First-principles data

ZrTi2CN2 [P3m1, #156] (+2% uniaxial deformation along [1-100]) was studied in r2SCAN, where its average lateral strain equals -0.431 %.

Within SevenNet-l3i5 (machine-learned potential), Ti4LaPb2LiO12 [I4/mmm, #139] is found to have a softest optical mode frequency at q = 0 (negative if unstable) of -195.2 cm^-1.

Within Stillinger-Weber (force field), a sheet of MoSSe (biaxial in-plane strain ε = +1.5%) is found to have a softest optical mode frequency at q = 0 (negative if unstable) of 133.1 cm^-1.

Within PBEsol, InAlP2 [P3m1] is found to have an average electron effective mass of 0.36 m0.

Within revTPSS, MnZnTe2 [Pmmm, #47] is found to have a density of states within about 0.4 eV of the Fermi energy of 0.251 states/eV per atom and a maximum local spin moment of 4.051 μ_B.

Within LDA, Sn2Si4C5Ge [P3m1, #156] (remark: doubtful: it includes the strain energy of another functional's geometry) is found to have a heat of formation of 0.2 eV atom⁻¹.

ZrLi2CaS4 [Pc, #7] was studied in PBE (remark: doubtful: it includes the strain energy of another functional's geometry), where its heat of formation equals -1.6 eV atom⁻¹.

A sheet of bismuth sulphide (biaxial in-plane strain ε = -1%) was studied in SCAN, where its valence band maximum below the vacuum level equals 6.1 eV.